Calculated properties

Y3IrPtAl2Sn2 in No. 38
functional: r2SCAN meta-GGA
states at Fermi level with spin-orbit coupling: 0.40 per eV per atom

Y7Rh6Sn23 in No. 164
functional: r2SCAN meta-GGA
states at Fermi level with spin-orbit coupling: 0.21 per eV per atom

ScMgAu4Zn2 in No. 166
functional: r2SCAN meta-GGA
states at Fermi level with spin-orbit coupling: 0.33 per eV per atom

HoPt in Pnma
functional: r2SCAN meta-GGA
states at Fermi level with spin-orbit coupling: 0.52 per eV per atom

CaPdPtIn5 in Imm2
functional: r2SCAN meta-GGA
states at Fermi level with spin-orbit coupling: 0.30 per eV per atom

InBi (indium bismuthide) in No. 71
functional: r²SCAN+rVV10
states at Fermi level with spin-orbit coupling: 0.44 per eV per atom

TiTa3Fe8 in No. 160
functional: r2SCAN meta-GGA
states at Fermi level with spin-orbit coupling: 0.87 per eV per atom
cohesive energy with spin-orbit coupling: 5.45 eV/atom

ScZrPt2Sn2 in No. 160
functional: r2SCAN meta-GGA
states at Fermi level with spin-orbit coupling: 0.53 per eV per atom

MnSnTe4 in No. 10
functional: r²SCAN+rVV10
states at Fermi level with spin-orbit coupling: 0.45 per eV per atom

Ca2SbO2Se2 in No. 12
functional: r2SCAN meta-GGA
states at Fermi level with spin-orbit coupling: 0.20 per eV per atom

Na3Np2ZrS6 in C2/m
functional: r2SCAN meta-GGA
states at Fermi level with spin-orbit coupling: 0.28 per eV per atom

Y3Rh2Sn3 in No. 189
functional: r2SCAN meta-GGA
states at Fermi level with spin-orbit coupling: 0.54 per eV per atom

ScTa2Ru in No. 71
functional: r2SCAN meta-GGA
states at Fermi level with spin-orbit coupling: 0.70 per eV per atom
cohesive energy with spin-orbit coupling: 6.56 eV/atom

SrYPt4 in No. 216
functional: r2SCAN meta-GGA
states at Fermi level with spin-orbit coupling: 0.82 per eV per atom

Hf2Rh5GaB2 in No. 127
functional: r2SCAN meta-GGA
states at Fermi level with spin-orbit coupling: 0.39 per eV per atom

Fe2Pt5 in No. 15
functional: r2SCAN meta-GGA
states at Fermi level with spin-orbit coupling: 0.64 per eV per atom
cohesive energy with spin-orbit coupling: 5.21 eV/atom

Sr2Ca3Bi2Cu4O12 in I4/mmm
functional: r2SCAN meta-GGA
states at Fermi level with spin-orbit coupling: 0.11 per eV per atom

HfPt5Sb in P4/mmm
functional: r2SCAN meta-GGA
states at Fermi level with spin-orbit coupling: 0.47 per eV per atom

Pd2PtAu6 in C2/m
functional: r2SCAN meta-GGA
states at Fermi level with spin-orbit coupling: 0.34 per eV per atom

VW2 in No. 69
functional: r2SCAN meta-GGA
states at Fermi level with spin-orbit coupling: 0.55 per eV per atom
cohesive energy with spin-orbit coupling: 6.67 eV/atom

UCu2As2 in No. 164
functional: r2SCAN meta-GGA
states at Fermi level with spin-orbit coupling: 0.36 per eV per atom

La4PTe3 in No. 166
functional: r²SCAN+rVV10
states at Fermi level with spin-orbit coupling: 0.50 per eV per atom

Y2NbPt3Ge4 in No. 115
functional: r2SCAN meta-GGA
states at Fermi level with spin-orbit coupling: 0.43 per eV per atom

Nb2AlSb3 in No. 115
functional: r2SCAN meta-GGA
states at Fermi level with spin-orbit coupling: 0.19 per eV per atom

Ni6IrZn in No. 123
functional: r2SCAN meta-GGA
states at Fermi level with spin-orbit coupling: 0.80 per eV per atom
cohesive energy with spin-orbit coupling: 4.47 eV/atom

SrLa2SnO in No. 123
functional: r²SCAN+rVV10
states at Fermi level with spin-orbit coupling: 0.67 per eV per atom

Ba6InI5 in No. 12
functional: r²SCAN+rVV10
states at Fermi level with spin-orbit coupling: 0.42 per eV per atom

Ir2NbAl in No. 123
functional: r2SCAN meta-GGA
states at Fermi level with spin-orbit coupling: 0.43 per eV per atom
cohesive energy with spin-orbit coupling: 6.54 eV/atom

La2Pt3Zn5 in No. 72
functional: r2SCAN meta-GGA
states at Fermi level with spin-orbit coupling: 0.44 per eV per atom
cohesive energy with spin-orbit coupling: 3.81 eV/atom

Y3Mg3IrZn2 in P-62m
functional: r2SCAN meta-GGA
states at Fermi level with spin-orbit coupling: 1.01 per eV per atom
cohesive energy with spin-orbit coupling: 3.37 eV/atom

HfTa3C2As2 in No. 156
functional: r2SCAN meta-GGA
states at Fermi level with spin-orbit coupling: 0.23 per eV per atom

Na2InNpSe4 in No. 10
functional: r²SCAN+rVV10
states at Fermi level with spin-orbit coupling: 0.15 per eV per atom